Computed values

* Al4Ca (I4/mmm): r2SCAN + Boltzmann transport (remark: this method missed its lab check) phonon-limited resistivity at 295 K (along a) 18.1 μΩ cm, phonon-limited resistivity at 295 K (along c) 45.8 μΩ cm, phonon-limited resistivity at 295 K (averaged over directions) 22.7 μΩ cm
* L12 Rh3Ta: RPBE + Boltzmann transport (remark: the same calculation in r2SCAN missed its lab check) phonon-limited resistivity at 295 K 9.40 μΩ cm, phonon-limited resistivity at 373 K 12.2 μΩ cm, phonon-limited resistivity at 673 K 22.6 μΩ cm